First-principles data

r2SCAN meta-GGA predicts that Pt₄In [I4/m] has a states at Fermi level with spin-orbit coupling of 0.70 per eV per atom.
HSE06 hybrid DFT predicts that NiTcCl6 [P-31m] has a calculated band gap of 3.1 eV.
r2SCAN meta-GGA gives RbPaAs₂O₆ [R3̄] a mean Bader basin volume (Rb) of 26.1 Å³, a mean Bader basin volume (Pa) of 16.1 Å³, a mean Bader basin volume (As) of 18.0 Å³ and a mean Bader basin volume (O) of 17.0 Å³.
r2SCAN meta-GGA gives the 193Ir Mössbauer parameters of MgTa₄Ir₅ [P4/mmm] a mean isomer shift against Ir metal of 0.84 mm/s.
r2SCAN meta-GGA gives BiB2O4F [P32] an electron density of states mass of 5.5 m_e, an effective density of conduction states at 300 K of 3.2e+20 per cm³, a distance to the next conduction band of 0.09 eV, a hole mass of 6.1 m_e, a hole density of states mass of 9.4 m_e and an effective density of valence states at 300 K of 7.2e+20 per cm³.
r²SCAN+SOC predicts that Sr2MgTe3 [Pnma] has a valence spin splitting of 0.00 meV, a valence spin splitting coefficient α of 0.00 eV Å, a conduction spin splitting of 0.00 meV and a conduction spin splitting coefficient α of 0.00 eV Å.
r²SCAN+rVV10 gives Y₃Se₂ [P3̄m1] a mean Bader basin volume (Y) of 23.1 Å³ and a mean Bader basin volume (Se) of 30.9 Å³.
r2SCAN meta-GGA predicts that YbNi3Ga2 [P6/mmm] (remark: Two compounds that might be among its lowest competing phases, Yb2Ni14Ga3 (structure by analogy, space group P6_3/mmc, with 38 atoms in its primitive cell) and Yb2Ni5Ga5 (structure by analogy, space group Pm, with 36 atoms in its primitive cell), went uncalculated, so the energy above the hull may be too low) has an energy above hull of 0.0 meV/atom.
r2SCAN meta-GGA gives SrZn₂P₂ [I4/mmm] an energy of formation of -0.8 eV/atom.
r2SCAN meta-GGA gives In9GaBi2 [P4/mmm] a width of hyperbolic range of 0.00 eV and a mean interband ε2 from 800 to 2500 nm of 84.
r²SCAN shifted to the HSE06 gap gives LaYS3 [P21/m] a refractive index at long wavelengths of 2.55, an electronic permittivity of 6.48, a refractive index at 589 nm of 2.74, a birefringence at long wavelengths of 0.016, a birefringence at 589 nm of 0.026 and an onset of direct absorption at 1 per μm of 2.46 eV.
r2SCAN meta-GGA predicts that PbTc(PO₄)₂ [C2/m] has an electron mass (along c) of 4.8 m_e, an electron mass (along b) of 7.1 m_e and an electron mass (normal to the bc plane) of 12 m_e.